bare (-111) surface of monoclinic HfO2, surface Hf atom (bonded to 6 O, and to F of the adsorbate; 0.9 Å below the adsorbate-free surface's top heavy atom; one of 3 alike) beside reacted SF4 (split into F3S (on Hf and O) and F (on Hf)), coverage 0.76 × 10¹⁴ cm⁻² | r2SCAN+rVV10 (remark: other products may be lower) | shortest Hf–O bond length 1.99 Å | longest Hf-O bond distance 2.53 Å | substrate–adsorbate bond distance d(Hf–F) 2.25 Å